- Mo(110) surface reaction step MoOF<sub>4</sub>(s) + Si(CH<sub>3</sub>)<sub>3</sub>(s) → MoOF<sub>3</sub>(s) + SiF(CH<sub>3</sub>)<sub>3</sub>(s), with (s) denoting an adsorbed surface species: r2SCAN+rVV10//rev-vdW-DF2 (remark: the same calculation in rev-vdW-DF2 missed its lab check; only an estimate, as no saddle converged) ΔE‡ from the separately adsorbed reactants 0.66 eV
- conversion of TaBr<sub>2</sub>* + H* to TaBr* + HBr* on the N termination of ε-TaN(10-11): optB88-vdW//rev-vdW-DF2 (remark: the same calculation in rev-vdW-DF2 missed its lab check; only an estimate, as no saddle converged) ΔE‡ from the separately adsorbed reactants 3.09 eV
- conversion of adsorbed Ti(N(CH<sub>3</sub>)<sub>2</sub>)2Cl<sub>2</sub> and Al(CH<sub>3</sub>)<sub>2</sub>Cl species into adsorbed Ti(N(CH<sub>3</sub>)<sub>2</sub>)2Cl and Al(CH<sub>3</sub>)<sub>2</sub>Cl<sub>2</sub> species on γ-TiAl(110) with Al termination: r2SCAN+rVV10//rev-vdW-DF2 (remark: the same calculation in rev-vdW-DF2 missed its lab check; the energy of spin polarization is rev-vdW-DF2's; close to its periodic image, so may depend on the cell's size; the slab's lower magnetic state isn't used; further bonds break past the saddle) ΔE‡ from the separately adsorbed reactants 0.94 eV
- cyclo[C(CH<sub>2</sub>CH<sub>2</sub>)CHCHCHCHCH]_ad + O_ad → cyclo[C(CHCH<sub>2</sub>)CHCHCHCHCH]_ad + OH_ad on the (10-15) surface of Ru: optB88-vdW//rev-vdW-DF2 (remark: the same calculation in rev-vdW-DF2 missed its lab check; a lower path, on which other bonds change too, may exist) ΔE‡ from the separately adsorbed reactants 1.69 eV
- reaction Rh(MeCp)(chd)* + O* → Rh(cyclo[CH2CHCHCHCHCH])(MeCp)* + OH* on Rh(211), chd: 1,3-cyclohexadiene: rev-vdW-DF2 (remark: this method missed its lab check) ΔE‡ from the separately adsorbed reactants 1.19 eV
- the reaction CH2C* + O* → CHC* + OH* on Ir(211): RPBE//rev-vdW-DF2 (remark: a lower path, on which other bonds change too, may exist) ΔE‡ from the separately adsorbed reactants 1.94 eV
- reaction dmap* + H2O* → Hdmap* + OH* on Ni(111), Hdmap: 1-dimethylamino-2-propanol, dmap: 1-dimethylamino-2-propoxide: r2SCAN+rVV10//rev-vdW-DF2 (remark: the same calculation in rev-vdW-DF2 missed its lab check) ΔE‡ from the separately adsorbed reactants 0.59 eV
- surface reaction Hf(NH<sub>2</sub>)Cl<sub>4</sub>(ads) + H(ads) → Hf(NH<sub>2</sub>)Cl<sub>3</sub>(ads) + HCl(ads) on Hf/N-terminated HfN(100): optB88-vdW//rev-vdW-DF2 (remark: the same calculation in rev-vdW-DF2 missed its lab check; the program warned about an electronic state; close to its periodic image, so may depend on the cell's size; freeing the products takes more than this barrier; only an estimate, as no saddle converged; a reactant or product has no intact minimum) ΔE‡ from the separately adsorbed reactants 2.18 eV
- the reaction NH3* + I* → NH2* + HI* on Cu(111): rev-vdW-DF2 (remark: this method missed its lab check; only an estimate, as no saddle converged) ΔE‡ from the separately adsorbed reactants 2.17 eV
- reaction Mo((CH3)3CNH)((CH3)3CN)(NH2)* + H* → Mo((CH3)3CN)(NH2)* + (CH3)3CNH2* on Mo/N-terminated β-Mo2N(001): rev-vdW-DF2 (remark: this method missed its lab check; the program warned about an electronic state; the saddle is only one stage's, and another may be higher; DFT didn't follow the whole path) ΔE‡ from the separately adsorbed reactants 2.04 eV
- reaction MoH2Cp2* + H* → MoH2(Cp)* + CpH* on Si-terminated tetragonal MoSi2(112): RPBE//rev-vdW-DF2 (remark: the path may rise further; only an estimate, as no saddle converged; further bonds break past the saddle) ΔE‡ from the separately adsorbed reactants 1.96 eV
- the reaction TiCpCl3* + H* → TiCl3* + CpH* on Si-terminated C54-TiSi2(111): RPBE//rev-vdW-DF2 (remark: the path may rise further; only an estimate, as no saddle converged) ΔE‡ from the separately adsorbed reactants 2.68 eV